Computed values

Within DFT-PBEsol, NbVN2 (space group P3m1) is found to have a lowest optical phonon at the zone centre (negative if imaginary) of 113.9 cm⁻¹.

Within PET-OMat-S (machine-learned potential), ZnSiPAs (space group R3m) is found to have a lowest optical phonon at the zone centre (negative if imaginary) of 76.01 cm⁻¹.

Zr2Ti3N5 (space group C2/m) was studied in SevenNet-l3i5 (machine-learned potential), where its lowest optical phonon at the zone centre (negative if imaginary) equals 146.3 cm⁻¹.

Within SevenNet-0 (machine-learned potential), In2PSb (space group R3m) is found to have a lowest optical phonon at the zone centre (negative if imaginary) of 42.72 cm⁻¹.

CdZnNF (space group P3m1) was studied in SevenNet-0 (machine-learned potential), where its lowest optical phonon at the zone centre (negative if imaginary) equals 52.95 cm⁻¹.

Within SevenNet-l3i5 (machine-learned potential), Zr5CN4 (space group I4/mmm) is found to have a lowest optical phonon at the zone centre (negative if imaginary) of 99.63 cm⁻¹.

HfZrNbN3 (space group Imm2) was studied in PET-OMat-S (machine-learned potential), where its lowest optical phonon at the zone centre (negative if imaginary) equals 103.4 cm⁻¹.

Within PET-MAD-S 1.6+D3(BJ) (machine-learned potential), InGaS2 (space group P3m1) is found to have a lowest optical phonon at the zone centre (negative if imaginary) of 22.94 cm⁻¹.

InScZnO4 (space group R3m) was studied in SevenNet-0 (machine-learned potential), where its lowest optical phonon at the zone centre (negative if imaginary) equals 77.57 cm⁻¹.

Within PET-MAD-S 1.6 (machine-learned potential), GaVC2 (space group P6_3mc) is found to have a lowest optical phonon at the zone centre (negative if imaginary) of 85.20 cm⁻¹.

Within DFT-PBE, Ga5AsSb4 (space group I-4m2) is found to have a lowest optical phonon at the zone centre (negative if imaginary) of 45.06 cm⁻¹.

Within MACE-MPA-0 (machine-learned potential), Al5P3As2 (space group R3m) is found to have a lowest optical phonon at the zone centre (negative if imaginary) of 58.48 cm⁻¹.

BaSbBr (space group Fdd2) was studied in PW91, where its lowest optical phonon at the zone centre (negative if imaginary) equals 29.36 cm⁻¹.

GaAlNP (space group R3m) was studied in DFT-PBE, where its lowest optical phonon at the zone centre (negative if imaginary) equals 116.3 cm⁻¹.

HgZrS3 (space group R-3c) was studied in DFT-PBEsol, where its lowest optical phonon at the zone centre (negative if imaginary) equals 22.68 cm⁻¹.

ScHf2C3 (space group P-3m1) was studied in SevenNet-0 (machine-learned potential), where its lowest optical phonon at the zone centre (negative if imaginary) equals 101.7 cm⁻¹.

RuCuAl4 (space group P4/nmm) was studied in PET-OMat-S (machine-learned potential), where its lowest optical phonon at the zone centre (negative if imaginary) equals 24.04 cm⁻¹.

Within optB88-vdW, PtPdTe2Se2 (space group Pm) is found to have a lowest optical phonon at the zone centre (negative if imaginary) of 77.52 cm⁻¹.

Within PET-OMAD-S (machine-learned potential), Ta2WMo2 (space group Fmmm) is found to have a lowest optical phonon at the zone centre (negative if imaginary) of 65.39 cm⁻¹.

InGaAlAs3 (space group P3m1) was studied in MACE-MPA-0+D3(BJ) (machine-learned potential), where its lowest optical phonon at the zone centre (negative if imaginary) equals 42.97 cm⁻¹.

ZrTi4N5 (space group I4/m) was studied in PET-OMAD-S (machine-learned potential), where its lowest optical phonon at the zone centre (negative if imaginary) equals 185.9 cm⁻¹.

Within PET-OMAD-S (machine-learned potential), AuCuSnBi (space group P3m1) is found to have a lowest optical phonon at the zone centre (negative if imaginary) of 75.26 cm⁻¹.

Within DFT (LDA), K2PbPCl (space group Cmmm) is found to have a lowest optical phonon at the zone centre (negative if imaginary) of -140.4 cm⁻¹.

PtNiSi (space group F-43m) was studied in PET-OMat-S (machine-learned potential), where its lowest optical phonon at the zone centre (negative if imaginary) equals 196.9 cm⁻¹.

MgSn3O4 (space group I4mm) was studied in MACE-MPA-0+D3(BJ) (machine-learned potential), where its lowest optical phonon at the zone centre (negative if imaginary) equals 79.33 cm⁻¹.

lutetium orthoniobate (space group P2_1) was studied in DFT-PBE, where its lowest optical phonon at the zone centre (negative if imaginary) equals 105.4 cm⁻¹, its mean electronic relative permittivity equals 5.562 and its long-wavelength refractive index (mean over directions) equals 2.358.

AgBP2S6 (space group C2) was studied in rVV10, where its lowest optical phonon at the zone centre (negative if imaginary) equals 47.71 cm⁻¹.

NiZnSn2 (space group P-3m1) was studied in DFT (LDA), where its lowest optical phonon at the zone centre (negative if imaginary) equals 122.8 cm⁻¹.

Within PET-MAD-S 1.6 (machine-learned potential), WGeSi (space group P4/nmm) is found to have a lowest optical phonon at the zone centre (negative if imaginary) of 117.2 cm⁻¹.

Within DFT-PBE, Ag2ZnSiSe4 (space group I-4) is found to have a lowest optical phonon at the zone centre (negative if imaginary) of 25.44 cm⁻¹.

Within DFT-PBE, KSn2AsBr2 (space group P-6m2) is found to have a lowest optical phonon at the zone centre (negative if imaginary) of 42.99 cm⁻¹.

Within DFT-PBE, CdSnSb2 (space group R3m) is found to have a lowest optical phonon at the zone centre (negative if imaginary) of 31.47 cm⁻¹.